Computed values

crystal & system & functional & remark & effective coordination number in cation layer 7 (counted from the polarization's positive face) & effective coordination number in cation layer 8 (counted from the polarization's positive face) \\
\hline
a free-standing (011) film of 8 cation layers cut from polar orthorhombic (Pca21) HfO2 & polar axis c, at -3% biaxial strain, with 1 × (OH⁻ added on the positive face and H⁺ added on the negative face) per 35 Å² cell & r2SCAN+rVV10 & not checked against measurements; it may have no barrier to the lower form; only metastable & 6.9 & 5.4 \\
a free-standing (011) film of 8 cation layers cut from polar orthorhombic (Pca21) ZrO2 & polar axis c, with 4 H2O taken up on each face per 38 Å² cell & r2SCAN+rVV10 & not checked against measurements & 6.6 & 6.5 \\